Simulation summary

We ran GW (G0W0@HSE06) on Rb2ZnH4 (I4/mmm) and found that its computed E_gap is 3.47 eV. When Hf2TaV3C4 (C2) is calculated with MS-B86bl, the computed E_gap is 0.00 eV. When YGaAl3N5 (Imm2) (on the lattice of InGaAl3N5) is calculated with revTPSS, the computed E_gap is 2.03 eV. When Ba2AlTaO6 (Fm-3m) (at 4 GPa) is calculated with DFT-PBEsol, the computed E_gap is 3.63 eV.